When the Ca–Mn complex (CaGa–MnGa) in wurtzite gallium nitride (P63mc) (charge 0, spin 3/2, about Cs symmetry, nucleus: Ca with 4 N at 2.21 to 2.29 Å, part of the defect, 3.17 Å from the atom with the most spin) is calculated with r2SCAN on HSE06 geometries, the quadrupole coupling eQVzz/h of ⁴³Ca is -1.41 MHz and the net spin on the atom (in its Voronoi cell) is 0.003 electrons.

When the Ca–Sc complex (CaAl–ScAl) in wurtzite aluminum nitride (charge 0, spin 1/2, about C1 symmetry, nucleus: Ca with 4 N at 2.18 to 2.23 Å, part of the defect, 2.23 Å from the atom with the most spin) is calculated with PBEsol on HSE06 geometries, the quadrupole coupling eQVzz/h of ⁴³Ca is -3.52 MHz and the net spin on the atom (in its Voronoi cell) is 0.046 electrons.